- PbSiAsSb (R3m): LDA formation energy 0.18 eV/atom
- BaPbAsBr (No. 25): PBE formation energy -0.87 eV/atom
- Zn7HgSe6Te2 (Amm2): PBE+D3 (remark: doubtful: the cell isn't fully relaxed) formation energy -0.57 eV/atom
- ScNbSe6, sheet: r2SCAN (remark: doubtful: it includes the strain energy of another functional's geometry) formation energy -0.93 eV/atom
- In6SiS (No. 187): PBE formation energy 0.12 eV/atom
- HgLi5 (No. 187): r2SCAN formation energy -0.09 eV/atom
- Ba2N (R-3m): rev-vdW-DF2 formation energy -0.58 eV/atom
- TlAuS2 (P63/mmc): SevenNet-0 (machine-learned potential) formation energy -0.03 eV/atom
- Ir3AlPb2I2 (Imm2): PET-OMat-S (machine-learned potential) (remark: doubtful: it includes the strain energy of another functional's geometry) formation energy 0.13 eV/atom
- ordered AgAuS0.5Se0.5 (No. 38): SevenNet-0 (machine-learned potential) formation energy 0.02 eV/atom
- In3NTe3 (P-62m): PBEsol formation energy 0.18 eV/atom
- Cd3Be3S5Se (No. 156): r2SCAN (remark: doubtful: it includes the strain energy of another functional's geometry) formation energy -0.84 eV/atom